MgCdSe2 in R-3m
functional: LDA
volume: 21 Å³ per atom

GdLa3O in P4/mmm
functional: HSE06
elastic constant C33: 75.55 GPa
elastic constant C44: 40.80 GPa
largest spin moment on one atom: 7.929 μB
Poisson's ratio (Hill average): 0.260
longitudinal speed of sound in a polycrystal: 3.506 km/s
transverse speed of sound in a polycrystal: 1.998 km/s

Pd₁₂Mn₃Zr in P4/mmm
functional: r2SCAN
net magnetic moment: 0.9 μB per atom

V2Cr3Fe in R-3m
functional: PBEsol
formation energy: 0.0 eV per atom

Ag3P in Pm-3m
functional: HISS
elastic constant C44: 0.94 GPa
Poisson's ratio (Hill average): 0.381

AlGa₄BAs₆ in P3m1
functional: r²SCAN0
calculated band gap: 1.5 eV

Pt₇Hf₄Ge₆ in Im3̄m, pressurized to 2.5 GPa
functional: r2SCAN
volume: 16 Å³ per atom

BiIn₂LiSe₂ in I4̄m2
functional: PET-MAD-S 1.6 (machine-learned potential)
elastic constant C44: 22.38 GPa
Poisson's ratio (Hill average): 0.293
longitudinal speed of sound in a polycrystal: 3.169 km/s
transverse speed of sound in a polycrystal: 1.713 km/s
elastic Debye temperature: 183.2 K